Simulation summary

At the B3LYP-D4/C-PCM level, the third transition state in the aqueous cleavage of the Si-N bond of SiF3-NHSi(CH3)3 (a cluster model of SiCN) by F⁻ (3 further explicit waters, etchant at 1 mol/L, associative path; at this point: 2 H transfers) shows a Si(central)–N(leaving) bond length of 1.852 Å and an absolute value of the imaginary frequency of 1072 1/cm.
At the B3LYP-D4/C-PCM level, the first intermediate in the aqueous cleavage of the Si-N bond of Si(NHSiH3)2(NH2)-NHSiH3 (a cluster model of silicon nitride) by HO2⁻ (keeping its O-O bond) (3 further explicit waters, etchant at 1 mol/L, associative path; at this point: adduct) shows a Si(central)–N(leaving) bond length of 1.746 Å, a length of the new Si-O bond of 1.960 Å and an angle between the newly bound group and the leaving group at the reaction center of 83 deg.
At the B3LYP-D4/C-PCM level, the first transition state in the aqueous cleavage of the Si-N bond of Si(NH2)(OH)2-NH2 (a cluster model of silicon nitride) by HO2⁻ (keeping its O-O bond) (3 further explicit waters, etchant at 1 mol/L, associative path; at this point: Si-O forms) shows a Si(central)–N(leaving) bond length of 1.748 Å, an absolute value of the imaginary frequency of 55 1/cm, a length of the forming Si–O bond of 2.679 Å and an angle between the forming bond and the leaving-group bond of 77 deg.
According to B3LYP-D4/C-PCM, Int-1 of uncatalysed aqueous hydrolysis of Si–N in the SiCN model cluster SiF$_3$–NHCH$_3$ (3 further explicit waters, in pure water, associative path; at this point: adduct) has a Si(central)–N(leaving) bond length of 1.716 Å, a length of the new Si-O bond of 1.874 Å and an angle between the newly bound group and the leaving group at the reaction center of 91 deg.
According to B3LYP-D4/C-PCM, transition state 3 for aqueous-phase rupture of the Si–N bond by HF$_2$⁻ in a Si(NH$_2$)$_2$(OH)-NHSiH$_3$ cluster representing silicon nitride (2 further explicit waters, etchant at 1 mol/L, associative path; at this point: H transfer) has a Si(central)–N(leaving) bond length of 1.931 Å and an absolute value of the imaginary frequency of 997 1/cm.
According to B3LYP-D4/C-PCM, the third transition structure in water-induced Si-N bond breaking of the SiF$_3$-N(SiH$_3$)$_2$ model cluster of silicon nitride, in aqueous solution (no further explicit waters, etchant at 1 mol/L, associative path; at this point: Si-N breaks) has a Si(central)–N(leaving) bond length of 2.632 Å and an absolute value of the imaginary frequency of 110 1/cm.
According to B3LYP-D4/C-PCM, transition state no. 3 for nucleophilic F⁻ cleavage of the Si-N bond in the silicon nitride cluster model Si(NH$_2$)$_2$(OH)-NHSiH$_3$, in water (4 further explicit waters, etchant at 1 mol/L, associative path; at this point: Si-N breaks and H transfer) has a Si(central)–N(leaving) bond length of 2.426 Å and an absolute value of the imaginary frequency of 142 1/cm.
At the ωB97X-D3(BJ) level, the transition state of the gas-phase ligand exchange Ti(N(CH3)2)2Cl2 + SiH2Cl2 → Ti(N(CH3)2)Cl3 + SiH2ClN(CH3)2 (singlet path, step 1 of 2) shows a distance between the Si and N atoms that become bonded in the reaction of 2.56 Å and a MBO(Si–N) for the bond formed during the reaction of 0.17.
At the B3LYP-D4/C-PCM level, the third transition state in the aqueous cleavage of the Si-N bond of Si(NH2)2(OH)-NHSiH3 (a cluster model of silicon nitride) by HF (2 further explicit waters, etchant at 1 mol/L, associative path; at this point: H transfer) shows a Si(central)–N(leaving) bond length of 1.730 Å and an absolute value of the imaginary frequency of 125 1/cm.
At the B3LYP-D4/C-PCM level, the fifth intermediate in the aqueous cleavage of the Si-N bond of Si(NH2)F2-NHSiH3 (a cluster model of silicon nitride) by HF with H3PO4 (3 further explicit waters, etchant at 1 mol/L, its parts already together, associative path; at this point: adduct) shows a Si(central)–N(leaving) bond length of 1.927 Å, a length of the new Si-O bond of 1.804 Å and an angle between the newly bound group and the leaving group at the reaction center of 91 deg.